crystal & symmetry & method & remark & E$_{form}$ [eV/atom] \\
\hline
YAlCl$_{6}$ & No. 5 & rev-vdW-DF2 & - & -2.07 \\
W$_{3}$Cr$_{3}$C$_{2}$N$_{4}$ & No. 156 & MS-B86bl & - & 0.12 \\
Pt3Co7 & Amm2 & MACE-MPA-0 (machine-learned potential) & - & -0.05 \\
MgMn$_{2}$HfO$_{6}$ & No. 146 & GGA-PBEsol & - & -2.46 \\
Sr$_{4}$MgO$_{5}$ & No. 87 & GGA-PBEsol & - & -2.70 \\
Ti3Mo5 & P4/mmm & SG4 & - & -0.12 \\
Rb2InBiBr6 & Fm-3m & LAK & doubtful: it includes the strain energy of another functional's geometry & -1.42 \\
Hf$_{3}$NbAl$_{12}$ & No. 229 & HSE & doubtful: it includes the strain energy of another functional's geometry & -0.38 \\
CdBe$_{4}$SSe$_{4}$ & No. 160 & r²SCAN & - & -0.86 \\
Hf$_{3}$Ga$_{2}$ & No. 127 & r²SCAN & - & -0.52 \\
NiAuAg$_{3}$In & No. 187 & r²SCAN & - & 0.04 \\
TaNb5P6 & R3 & rev-vdW-DF2 & doubtful: it includes the strain energy of another functional's geometry & -0.17 \\